crystal & system & method & remark & adlayer thickness from the outermost atom of the uncoated surface to that of the adsorbates, disregarding hydrogen [Å] \\
\hline
unmodified copper (110) & ordered monolayer of the amine C10H6F17N (R-NH2 → RNH2*, R = 1H,1H,2H,2H-perfluorodecyl), coverage 2.79 molecules nm⁻², 1 per surface cell & rev-vdW-DF2 & this kind of calculation missed its lab check & 11.5 \\
bare (100) surface of TiN & ordered monolayer of the amine C4H11N (R-NH2 → RNH2*, R = butyl), coverage 3.74 molecules nm⁻², 1 per surface cell & rev-vdW-DF2 & this kind of calculation missed its lab check & 4.8 \\
bare (10-10) surface of AlN & ordered monolayer of the carboxylic acid C7H5F9O2 (R-COOH → RCOO* + H*, R = 1H,1H,2H,2H-perfluorohexyl, H* on a surface anion), coverage 2.59 molecules nm⁻², 2 per surface cell & rev-vdW-DF2 & this kind of calculation missed its lab check & 7.4 \\
bare (110) surface of NiAl & ordered monolayer of the carboxylic acid C7H6O2 (R-COOH → RCOO* + ½ H2, R = phenyl), coverage 3.46 molecules nm⁻², 2 per surface cell & rev-vdW-DF2 & this kind of calculation missed its lab check & 6.9 \\
bare Ag(111) & ordered monolayer of the sulfonic acid C18H38O3S (R-SO3H → RSO3* + ½ H2, R = octadecyl), 4.63 molecules per nm², 1 per cell & rev-vdW-DF2 & this kind of calculation missed its lab check & 21.3 \\
unmodified aluminum (111) & ordered monolayer of the sulfonic acid C18H38O3S (R-SO3H → RSO3* + ½ H2, R = octadecyl), coverage 4.15 molecules nm⁻², 2 per surface cell & rev-vdW-DF2 & this kind of calculation missed its lab check & 20.0 \\
pristine (110) surface of rutile SnO2 & ordered monolayer of the alcohol C8H18O (R-OH → RO* + H*, R = octyl, H* on a surface anion), coverage 4.66 molecules nm⁻², 2 per surface cell & rev-vdW-DF2 & this kind of calculation missed its lab check; sensitive to the slab's thickness; protons moved, so the layer isn't quite the equation's product & 8.6 \\
unmodified gold (111) & ordered monolayer of the carboxylic acid C13H10O2 (R-COOH → RCOO* + ½ H2, R = biphenyl-4-yl), coverage 3.92 molecules nm⁻², 2 per surface cell & rev-vdW-DF2 & this kind of calculation missed its lab check; without the herringbone reconstruction & 10.9 \\
unmodified rhodium (111) & ordered monolayer of the thiol C11H24OS (R-SH → RS* + ½ H2, R = 11-hydroxyundecyl), coverage 5.36 molecules nm⁻², 1 per surface cell & rev-vdW-DF2 & this kind of calculation missed its lab check & 17.1 \\
bare wurtzite ZnO(10-10) & ordered monolayer of the thiol C11H24S (R-SH → RS* + H*, R = undecyl, H* on a surface anion), 3.98 molecules per nm², 2 per cell & rev-vdW-DF2 & this kind of calculation missed its lab check & 11.8 \\
clean β-Ga2O3(010) slab & ordered monolayer of the amine C6H7N (R-NH2 → RNH2*, R = phenyl), coverage 2.91 molecules nm⁻², 2 per surface cell & rev-vdW-DF2 & this kind of calculation missed its lab check & 5.1 \\
bare CoSi2(111), ending in a Si-Co-Si trilayer & ordered monolayer of the thiol C10H5F17S (R-SH → RS* + ½ H2, R = 1H,1H,2H,2H-perfluorodecyl), coverage 2.34 molecules nm⁻², 2 per surface cell & rev-vdW-DF2 & this kind of calculation missed its lab check & 10.7 \\
unmodified cobalt (0001) & ordered monolayer of the sulfonic acid C10H5F17O3S (R-SO3H → RSO3* + ½ H2, R = 1H,1H,2H,2H-perfluorodecyl), coverage 2.72 molecules nm⁻², 1 per surface cell & rev-vdW-DF2 & this kind of calculation missed its lab check & 13.1 \\
Ge(111) with every atop Ge site capped by one H atom & ordered monolayer of the alkene C14H28 (Ge-H* + R-CH=CH2 → Ge-CH2CH2R*, R = dodecyl), coverage 3.61 molecules nm⁻², 1 per surface cell & rev-vdW-DF2 & this kind of calculation missed its lab check & 12.5 \\
bare monoclinic HfO2(001) & ordered monolayer of the phosphonic acid C11H23O3P (R-PO(OH)2 → RPO3H* + H*, R = undec-10-enyl, H* on a surface anion), 3.79 molecules per nm², 1 per cell & rev-vdW-DF2 & this kind of calculation missed its lab check; includes a rearrangement of the surface & 10.9 \\
pristine (110) surface of rutile GeO2 & ordered monolayer of the thiol C18H38S (R-SH → RS* + H*, R = octadecyl, H* on a surface anion), coverage 4.2 molecules nm⁻², 3 per surface cell & rev-vdW-DF2 & this kind of calculation missed its lab check; sensitive to the slab's thickness; not every molecule is bonded to the surface; protons moved, so the layer isn't quite the equation's product & 18.9 \\